Simulation summary

Formula, Space group, Theory, Result, lab value
silica, "R32, No. 155", r2SCAN meta-GGA, density 2.09 g/cm³; energy above competing phases 39 meV/atom; cohesive energy 6.43 eV/atom, "SiO2 (amorphous, fused quartz fiber): density = 2.2 g/cm³; SiO2 (α-quartz, P3121): cohesive energy = 6.3861 eV per atom (0 K)"
Cu₃LaO₆Sr₂, "Cmcm, No. 63", r2SCAN meta-GGA, density 5.76 g/cm³; energy above competing phases 85 meV/atom; cohesive energy 5.07 eV/atom; states at Fermi level 0.09 per eV per atom, -
AlAuO₂, "Pna2₁, No. 33", r²SCAN+rVV10, density 7.84 g/cm³; energy above competing phases 267 meV/atom; cohesive energy 5.19 eV/atom, -
Pt₄SiTh, "P6/mmm, No. 191", DFT (PBEsol), density 16.36 g/cm³; energy above competing phases 129 meV/atom; states at Fermi level 0.43 per eV per atom, -
F₁₂In₅Na₃, "Im3̄, No. 204", r²SCAN+rVV10, density 4.69 g/cm³; energy above competing phases 224 meV/atom; cohesive energy 3.78 eV/atom; states at Fermi level 0.18 per eV per atom, -
BiO₂Sc₂, "I4/mmm, No. 139", r2SCAN meta-GGA, density 6.42 g/cm³; energy above competing phases 22 meV/atom; cohesive energy 5.98 eV/atom; states at Fermi level 0.11 per eV per atom, -
GdB3O6, P21/c, r2SCAN meta-GGA, density 4.16 g/cm³; cohesive energy 6.86 eV/atom, -
Ga₂₀N₂₂O₂Zn₅, "Imm2, No. 44", r2SCAN meta-GGA, density 5.57 g/cm³; energy above competing phases 59 meV/atom; cohesive energy 4.19 eV/atom, -
C₂IrLa, "P4₁, No. 76", r²SCAN+rVV10, density 9.77 g/cm³; cohesive energy 7.23 eV/atom; states at Fermi level 0.156 per eV per atom, -
BeO₄Te, "I4̄, No. 82", r2SCAN meta-GGA, density 3.75 g/cm³; cohesive energy 4.38 eV/atom, -
Mo5SiP4, P-6m2, r2SCAN meta-GGA, density 7.23 g/cm³; energy above competing phases 25 meV/atom; cohesive energy 5.26 eV/atom; states at Fermi level 0.46 per eV per atom, -
Nb₂ZnZr₂, "R3̄m, No. 166", r2SCAN meta-GGA, density 7.42 g/cm³; energy above competing phases 151 meV/atom; cohesive energy 5.10 eV/atom; states at Fermi level 0.72 per eV per atom, -